bare wurtzite ZnO(10-10), reaction H2 → H* + H* (dissociative adsorption), 1.34 nm² cell by RPBE//r²SCAN+rVV10 (remark: not checked against measurements) => adsorption energy E_ads of the reactant (negative = exothermic) 0.03 eV, reaction energy from separated reactants to product at the most stable site found -0.45 eV
α-cristobalite SiO2(101) with single silanols (one OH per surface Si) at 4.9 per nm², reaction O-SbCl2* + Se(SiMe3)2 → O-SbCl(Se(SiMe3))* + SiMe3Cl (ligand swap with a co-reactant; following O-H* + SbCl3 → O-SbCl2* + HCl; the grafted Sb is bonded to one O of the surface), 1.63 nm² supercell by r²SCAN+rVV10 (remark: not checked against measurements) => E_ads before reaction (negative = bound) -1.03 eV, ΔE_rxn from the separated reactants to the separated products -0.68 eV, reaction energy to the adsorbed product state, referenced to the separated reactants, before desorption -0.84 eV, energy needed to release the adsorbed product into the gas phase 0.17 eV